Calculated properties

| Crystal | Space group | Case | Functional | Remark | Result | measured |
|---|---|---|---|---|---|---|
| diamond cubic silicon | Fd-3m | point defect K_i | r2SCAN with HSE06 band edges + a hydrogenic model with r2SCAN's band mass | a lower state may be missing | transition level above valence band (+1/0) 1.11 eV; transition level below conduction band (+1/0) 0.03 eV | Si (Fd-3m): defect level below the conduction band = 0.04 eV (for K, donor, interstitial, ion-implanted, annealed 720 C), defect level below the conduction band = 0.04 eV (for K, donor, interstitial, implanted, annealed 720 C) |
| monoclinic hafnia | - | point defect Fe_i | HSE06 hybrid DFT | a lower state may be missing; less sure for a partly filled d or f shell; the host's gap may be too narrow; this method missed its lab check | transition level above valence band (0/-1) 5.09 eV; transition level below conduction band (0/-1) 0.59 eV | - |
| HZO | P2_1 | point defect Al_i, an ordered alloy | r2SCAN with HSE06 band edges + a polaron self-interaction correction | a lower state may be missing; a charge may not be stable; the host's gap may be too narrow | transition level above valence band (+3/+2) 4.45 eV; transition level below conduction band (+3/+2) 1.26 eV | - |
| magnesium oxide | Fm-3m | point defect Ti_Mg | r2SCAN with HSE06 band edges | less sure for a partly filled d or f shell; the host's gap may be too narrow; this method missed its lab check | transition level above valence band (+2/+1) 3.40 eV; transition level below conduction band (+2/+1) 3.14 eV; transition level above valence band (+1/0) 5.00 eV; transition level below conduction band (+1/0) 1.54 eV | - |
| alpha-quartz SiO2 | P3221 | As on O's site, net spin 0 μB at charge +1 and 1 μB at charge 0 | HSE06 hybrid DFT | the spin is unsure; a lower state was found | transition level above valence band (+1/0) 2.56 eV; transition level below conduction band (+1/0) 5.27 eV | - |
| B-tantala | - | vanadium on the Ta site | r2SCAN with HSE06 band edges | less sure for a partly filled d or f shell; the host's gap is unsure; this method missed its lab check | transition level above valence band (0/-1) 2.75 eV; transition level below conduction band (0/-1) 1.99 eV; transition level above valence band (-1/-2) 3.45 eV; transition level below conduction band (-1/-2) 1.29 eV; transition level above valence band (-2/-3) 4.25 eV; transition level below conduction band (-2/-3) 0.49 eV | - |
| Se-substitutional Ge in freestanding ML 1T-PtSe2 | - | - | r2SCAN+rVV10 with spin–orbit coupling | an unsure charge correction; such values missed their lab check | transition level above valence band (-1/-2) 2.03 eV; transition level below conduction band (-1/-2) -0.64 eV; transition level relative to the vacuum level (-1/-2) -3.72 eV | - |
| IGZO | P2/m | H_i-Sn_Ga complex, with its cations ordered, net spin 1 μB at charge +1 and 0 μB at charge 0, in a metastable form at charge +1 | HISS | one charge is never the lowest (negative U); the pair isn't bound at some charges; this method missed its lab check | transition level above valence band (+1/0) 1.78 eV; transition level below conduction band (+1/0) 2.27 eV | - |
| β-Si3N4 | P63/m | vacancy of N, on the N site with 3 Si neighbours at a mean 1.73 Å, net spin 0 μB at charge +3 and 1 μB at charge +2 | r2SCAN meta-GGA | one charge is never the lowest (negative U); this method missed its lab check | transition level above valence band (+3/+2) 0.30 eV; transition level below conduction band (+3/+2) 4.69 eV | - |
| adsorbed Zr atom (Zr_ad) on free-standing monolayer 1T-ZrS2 | - | - | r2SCAN+rVV10 with spin–orbit coupling | such values missed their lab check | transition level above valence band (+2/+1) 0.64 eV; transition level below conduction band (+2/+1) 0.86 eV; transition level relative to the vacuum level (+2/+1) -6.12 eV; transition level above valence band (+1/0) 1.06 eV; transition level below conduction band (+1/0) 0.44 eV; transition level relative to the vacuum level (+1/0) -5.70 eV | - |
| wurtzite GaN | P63mc | B on Ga's site next to interstitial N, in its lowest form at each charge | HSE06 hybrid DFT | not checked against measurements | transition level above valence band (0/-1) 2.48 eV; pressure coefficient of the transition level's height above the valence band (0/-1) 3 meV/GPa; pressure coefficient of the transition level's depth below the conduction band (0/-1) 35 meV/GPa | - |
| cubic zinc telluride | - | point defect P_Zn | DD-RSH-CAM | spin-orbit coupling matters here, and is left out | transition level above valence band (+1/0) 1.33 eV; transition level below conduction band (+1/0) 1.48 eV; transition level above valence band (0/-1) 1.78 eV; transition level below conduction band (0/-1) 1.02 eV | ZnTe (F-43m): defect level above the valence band = 63.5 meV (for P, acceptor) |
| N-doped amorphous In-Zn-O (one N_O, In:Zn = 1:1) | - | at an O site originally bonded to Zn at 1.92 Å, Zn at 1.96 Å, Zn at 2.04 Å, In at 2.21 Å | r2SCAN meta-GGA | a learned potential made the glass; not checked against measurements, and a related check on crystals missed; one site in one model; includes a lasting rearrangement of the glass; in a larger cell the conduction band may take its electrons | transition level above valence band (+1/-1) 0.88 eV | - |
| monoclinic ZrO2 | P21/c | Mo on Zr's site, net spin 2 μB at charge 0 and 3 μB at charge -1 | HSE06 hybrid DFT | - | transition level above valence band (0/-1) 3.90 eV; transition level below conduction band (0/-1) 1.39 eV | - |
| alpha-Al2O3 | R-3c | Co on Al's site | r2SCAN with HSE06 band edges | less sure for a partly filled d or f shell; the carriers may be the host's own; a charge may not be stable; the host's gap may be too narrow; this method missed its lab check | transition level above valence band (+2/+1) 0.46 eV; transition level below conduction band (+2/+1) 7.65 eV | - |
| 4H-silicon carbide | - | point defect Ga_Si, in its lowest form at each charge | HSE06 hybrid DFT | not checked against measurements | transition level above valence band (0/-1) 0.31 eV; pressure coefficient of the transition level's height above the valence band (0/-1) 1 meV/GPa; pressure coefficient of the transition level's depth below the conduction band (0/-1) 1 meV/GPa | SiC (4H, P63mc): defect level above the valence band = 290 meV (for Ga, acceptor, Hall effect) |
| intralayer interstitial Mo in free-standing monolayer MoTe2 (2H phase) | - | - | r2SCAN+rVV10 | such values missed their lab check | transition level above valence band (0/-1) 1.10 eV; transition level below conduction band (0/-1) 0.07 eV; transition level relative to the vacuum level (0/-1) -3.97 eV; transition level above valence band (-1/-2) 1.64 eV; transition level below conduction band (-1/-2) -0.46 eV; transition level relative to the vacuum level (-1/-2) -3.44 eV | - |
| hafnium silicate | I4_1/amd | point defect P_i | HSE06 hybrid DFT | a lower state may be missing; a charge may not be stable; the carriers may be the host's own; the host's gap may be too narrow; this method missed its lab check | transition level above valence band (-3/-5) 7.10 eV; transition level below conduction band (-3/-5) 0.11 eV | - |
| an adatom of Sn on free-standing monolayer SnSe (puckered) | - | - | r2SCAN+rVV10 with spin–orbit coupling | such values missed their lab check | transition level above valence band (0/-1) 1.16 eV; transition level below conduction band (0/-1) 0.14 eV; transition level relative to the vacuum level (0/-1) -3.49 eV | - |
| 1T-hafnium disulfide | - | point defect As_i | r2SCAN+rVV10 with HSE06 band edges | a lower state may be missing; a charge may not be stable | transition level above valence band (+1/-1) 1.56 eV; transition level below conduction band (+1/-1) 0.29 eV | - |
| yttrium aluminum garnet (YAG) | - | point defect Ni_Al, on the 16a site with 6 O neighbours at a mean 1.92 Å | r2SCAN with HSE06 band edges | less sure for a partly filled d or f shell; the host's gap may be too narrow; this method missed its lab check | transition level above valence band (+1/0) 2.08 eV; transition level below conduction band (+1/0) 4.18 eV; transition level above valence band (0/-1) 2.59 eV; transition level below conduction band (0/-1) 3.67 eV | - |
| ferroelectric lithium niobate | R3c | point defect P_O | HSE06 hybrid DFT | an unsure finite-size correction; the host's gap is unsure; not checked against measurements | transition level above valence band (+5/+3) 3.18 eV; transition level below conduction band (+5/+3) 2.05 eV | - |
| ScAl7N8 | Cm | B on N's site, an ordered alloy, on the 2a site with 4 Al neighbours at a mean 1.94 Å | DD-RSH-CAM | - | transition level above valence band (-1/-2) 3.90 eV; transition level below conduction band (-1/-2) 2.11 eV | - |
| GeSi3 | P-4m2 | point defect In_Si, an ordered alloy, on the 2g site with 2 Si + 2 Ge neighbours at a mean 2.38 Å | DD-RSH-CAM | may be too deep; this method missed its lab check | transition level above valence band (0/-1) 0.21 eV; transition level below conduction band (0/-1) 0.68 eV | - |
| N on O's site in amorphous In-Ga oxide (In:Ga = 1:1) | - | mean over 3 sites with 2 In + 1 Ga around the replaced O | HSE06 hybrid DFT | a learned potential made the glass; not checked against measurements, and a related check on crystals missed | transition level above valence band (+1/-1) 1.64 eV | - |
| zinc-blende gallium arsenide | - | point defect Fe_i | r2SCAN with HSE06 band edges | a lower state may be missing; spin-orbit coupling matters here, and is left out; less sure for a partly filled d or f shell | transition level above valence band (+1/0) 1.03 eV; transition level below conduction band (+1/0) 0.33 eV | - |
| CO substituting for Se in freestanding monolayer 2H-MoSe2 | - | - | r2SCAN+rVV10 | such values missed their lab check | transition level above valence band (-1/-2) 2.10 eV; transition level below conduction band (-1/-2) -0.53 eV; transition level relative to the vacuum level (-1/-2) -3.48 eV | - |
| zinc-blende GeSi | - | point defect W_Ge | r2SCAN with HSE06 band edges | spin-orbit coupling matters here, and is left out; less sure for a partly filled d or f shell; a charge may not be stable | transition level above valence band (-1/-2) 1.07 eV; transition level below conduction band (-1/-2) 0.02 eV | - |
| Zr-substitutional Nb in freestanding ML 1T-ZrSe2 | - | - | r2SCAN+rVV10 | such values missed their lab check | transition level above valence band (+1/0) 0.37 eV; transition level below conduction band (+1/0) 0.47 eV; transition level relative to the vacuum level (+1/0) -5.62 eV; transition level above valence band (0/-1) 0.76 eV; transition level below conduction band (0/-1) 0.08 eV; transition level relative to the vacuum level (0/-1) -5.23 eV | - |
| cristobalite-like germanium diselenide | I-42d | point defect As_Se | DD-RSH-CAM | this method missed its lab check | transition level above valence band (+1/0) 0.62 eV; transition level below conduction band (+1/0) 2.25 eV; transition level above valence band (0/-1) 1.58 eV; transition level below conduction band (0/-1) 1.29 eV | - |
| disilicon dinitride oxide | Cmc2_1 | point defect Pd_Si | DD-RSH-CAM | less sure for a partly filled d or f shell; the host's gap may be too wide | transition level above valence band (+1/0) 1.46 eV; transition level below conduction band (+1/0) 6.65 eV; transition level above valence band (0/-1) 2.47 eV; transition level below conduction band (0/-1) 5.64 eV; transition level above valence band (-1/-2) 4.29 eV; transition level below conduction band (-1/-2) 3.82 eV | - |
| alpha-aluminium fluoride | - | point defect Ru_i | DD-RSH-CAM | a lower state may be missing; less sure for a partly filled d or f shell; an unsure finite-size correction; the carriers may be the host's own; a charge may not be stable; the host's gap may be too wide; the guest may have taken a host atom's site; this method missed its lab check | transition level above valence band (+5/+4) 0.96 eV; transition level below conduction band (+5/+4) 14.56 eV | - |